Hf2Fe7 (C2/m)
functional: DFT-r2SCAN
DOS within ~0.4 eV of E_F: 0.584 states/eV per atom
spin polarization near the Fermi level: -23.35 %
maximum spin magnetic moment on a single atom: 2.722 μ_B

TiNb₂Al₉ (Fmmm), neutral niobium vacancy, supercell of 36 atoms
functional: r²SCAN+D3(BJ)
DOS within ~0.4 eV of E_F: 0.298 states/eV per atom

Ni (Fm-3m)
functional: DFT (LDA)
DOS within ~0.4 eV of E_F: 1.588 states/eV per atom
spin polarization near the Fermi level: -59.58 %
maximum spin magnetic moment on a single atom: 0.629 μ_B
observed: ordered moment 0.6 μB (fcc, for Ni, 0 K, neutron diffraction)

Ni₃CuAl₄ (Im-3m), neutral interstitial oxygen, supercell of 32 atoms
functional: DFT-HSE06
DOS within ~0.4 eV of E_F: 0.225 states/eV per atom

PtAuAg₂ (Pmm2), zinc dopant on a silver site (next to 6 Ag, 4 Au and 2 Pt), on 1 of 16 sublattice sites
functional: DFT-PBEsol
DOS within ~0.4 eV of E_F: 0.375 states/eV per atom

Y₃Cu₂In₃ (P31m), neutral copper-on-indium antisite, supercell of 24 atoms
functional: r²SCAN+SOC
DOS within ~0.4 eV of E_F: 0.613 states/eV per atom

Ag2AsS3 (Cm)
functional: DFT-r2SCAN
DOS within ~0.4 eV of E_F: 0.341 states/eV per atom

Sc3Cu4Sn2 (P31m), Zn substituting for Cu (9-fold site), 1 in 12
functional: vdW-DF-cx
DOS within ~0.4 eV of E_F: 0.567 states/eV per atom

Pd₂Te₃ (R-3m), neutral palladium-on-tellurium antisite (3-fold site), supercell of 35 atoms
functional: mBEEF
DOS within ~0.4 eV of E_F: 0.529 states/eV per atom

YFe₃Ni₂ (P6/mmm)
functional: DFT-PBEsol
DOS within ~0.4 eV of E_F: 1.140 states/eV per atom
spin polarization near the Fermi level: -37.29 %
maximum spin magnetic moment on a single atom: 2.236 μ_B

Hf₄Bi₂SbP (P-3m1)
functional: WC
DOS within ~0.4 eV of E_F: 0.324 states/eV per atom

Sc₃Zr₃MnAs₂ (P31m), tantalum dopant on a zirconium site, on 1 of 9 sublattice sites
functional: DFT-PBEsol
DOS within ~0.4 eV of E_F: 1.070 states/eV per atom

Y2Ni3IrGe4 (P-4m2)
functional: DFT-r2SCAN
DOS within ~0.4 eV of E_F: 0.448 states/eV per atom

TiFe3C (Pm-3m)
functional: HSE12s
DOS within ~0.4 eV of E_F: 0.037 states/eV per atom

FeAu₂Ag₆ (P-1)
functional: DFT-PBEsol
DOS within ~0.4 eV of E_F: 0.579 states/eV per atom
spin polarization near the Fermi level: -52.92 %
maximum spin magnetic moment on a single atom: 3.114 μ_B

RhPtNiAl₃ (P4mm)
functional: DFT (LDA)
DOS within ~0.4 eV of E_F: 0.385 states/eV per atom

WAs₂ (C2/m), cobalt dopant on a tungsten site, on 1 of 12 sublattice sites
functional: DFT-HSE06
DOS within ~0.4 eV of E_F: 0.243 states/eV per atom

SrMg4Zn (Pmma)
functional: HLE17
DOS within ~0.4 eV of E_F: 0.500 states/eV per atom

Sc₈SiAs₃Te₄ (R-3m), chlorine dopant on a tellurium site (site 1 of 2), on 1 of 8 sublattice sites
functional: r²SCAN+SOC
DOS within ~0.4 eV of E_F: 0.433 states/eV per atom

Nb₂AgF₁₂ (P-1)
functional: vdW-DF2
DOS within ~0.4 eV of E_F: 0.203 states/eV per atom

Mo₂RhCo (P4/mmm)
functional: r²SCAN+rVV10
DOS within ~0.4 eV of E_F: 0.636 states/eV per atom

HfZrIr₄Zn₂ (P4/mmm), titanium dopant on a zirconium site, on 1 of 4 sublattice sites
functional: r²SCAN+SOC
remark: doubtful
DOS within ~0.4 eV of E_F: 0.178 states/eV per atom

In6Sn (R-3), Pb substituting for Sn, 1 in 5
functional: DFT-r2SCAN
remark: doubtful
DOS within ~0.4 eV of E_F: 0.501 states/eV per atom

MgLa₂Ni₄Ge₃ (P-4m2), neutral germanium vacancy (4-fold site), supercell of 30 atoms
functional: HISS
DOS within ~0.4 eV of E_F: 0.502 states/eV per atom